First-principles data

Within r2SCAN+rVV10, substitutional P on the O site (P_O) in calcium magnesium oxide Ca6Mg2O (Fm-3m, #225) (1 out of 4) is found to have a DOS within ~0.4 eV of E_F of 0.748 states/eV per atom.
the iron iridium silicide Fe3IrSi4 (R3, #146) was studied in HISS, where its DOS within ~0.4 eV of E_F equals 0.170 states/eV per atom, its spin polarisation of the electronic states near the Fermi level equals 16.51 % and its maximum site-projected spin moment equals 2.059 Bohr magnetons.
Within LDA, BiTaO4 (P-1) (remark: doubtful: it includes the strain energy of another functional's geometry) is found to have a formation energy of -2.59 eV/atom.
CuAgAl12 intermetallic (C2/m, #12) was studied in GGA-PBEsol, where its atomic volume equals 15.8 Å³/atom.